Simulation summary

According to DFT-r2SCAN, a (110)-oriented surface of YbAu2 in I4/mmm, #139 (thickness t = 5.2 Å) (remark: doubtful) has a mean distance to the nearest neighbour of 2.939 Å and a shortest distance between two atoms of 2.907 Å.